First-principles data

hybrid DFT (HSE06) run on KTaTe2 (space group P63/mmc) finished: calculated least direct gap = 1.04 eV, calculated band gap with spin-orbit coupling = 0.75 eV
hybrid DFT (HSE06) run on Cs2(N3)I (space group I4/mmm) finished: calculated least direct gap = 5.35 eV
hybrid DFT (HSE06) run on La2MgO4 (space group Cmce) finished: calculated least direct gap = 4.85 eV, density = 6.34 g/cm³, energy above competing phases = 58 meV/atom
r²SCAN+U run on Ba2BiCoO6 (space group I4/mmm) finished: calculated least direct gap = 0.78 eV